{"formula": "Mo1 Nb2 Si8 W1", "sg": "Cmm2", "case": "point defect H_{i}^×, 36-atom supercell, referenced to the pure elements", "xc": "r2SCAN meta-GGA", "energy of formation [eV]": 0.49}
{"formula": "Ag1 O3 Se1", "case": "point defect Se_{Ag}^× in a sheet, 20-atom supercell, referenced to the pure elements", "xc": "DFT (PBEsol)", "energy of formation [eV]": -2.11}
{"formula": "Mg1 N1 Zr3", "sg": "Pmmm", "case": "point defect Mg_{Zr}^× (site 2 of 2), 30-atom supercell, referenced to the pure elements", "xc": "DFT (PBEsol)", "energy of formation [eV]": 1.24}
{"formula": "Hf2ZnC", "sg": "R-3m", "case": "neutral Hf vacancy, 28-atom cell, from the pure elements", "xc": "DFT (PBEsol)", "energy of formation [eV]": 5.13}
{"formula": "Zr2WMoS8", "sg": "Pmm2", "case": "neutral S vacancy (next to 2 Mo and 1 Zr), 24-atom cell, from the pure elements", "xc": "DFT-LDA", "remark": "doubtful: it includes the strain energy of another functional's geometry", "energy of formation [eV]": 2.57}
{"formula": "C3 Hf2 Zr1", "sg": "C2/m", "case": "point defect V_{Zr}^×, 24-atom supercell, referenced to the pure elements", "xc": "r2SCAN-L", "remark": "doubtful: it includes the strain energy of another functional's geometry", "energy of formation [eV]": 9.20}
{"formula": "Ag1 La2 Pt3 Sn4", "sg": "P-4m2", "case": "point defect V_{Pt}^× (5-fold site), 30-atom supercell, referenced to the pure elements", "xc": "r2SCAN+SOC", "remark": "doubtful: it includes the strain energy of another functional's geometry", "energy of formation [eV]": 2.00}
{"formula": "Co1 Pt1 Se4", "case": "point defect Se_{Co}^× in a sheet, 36-atom supercell, referenced to the pure elements", "xc": "rev-vdW-DF2", "remark": "doubtful: it includes the strain energy of another functional's geometry", "energy of formation [eV]": 1.28}